amorphous InGaZnO4 (cooled at 270 K/ps), O atom (bonded to 2 In and 1 Ga; 3.09 Å from the defect) at an O vacancy (charge 0; the missing O was bonded to 1 In and 2 Ga; nearest metals Ga at 1.4 Å, Ga at 1.5 Å, In at 2.3 Å, In at 3.3 Å and In at 3.7 Å)
functional: r²SCAN
remark: such values missed their lab check; a learned potential made the glass; includes a lasting rearrangement of the glass
¹⁷O NMR quadrupolar coupling parameter C_Q: 5.30 MHz
η (EFG): 0.21